Calculated properties

formula; case; method; remark; final-state energy relative to the isolated neutral site and gas-phase H2 [eV]
interface-adjacent O vacancy for o-Hf0.5Zr0.5O2(100) on a-Al2O3; 5.1 Å into the amorphous Al2O3 from interface 1, total charge 0, reaction: the O vacancy + H2 → 2 H on its cations; HISS; "one path at one site in one model; may include a change elsewhere in the stack; not checked against measurements"; -1.22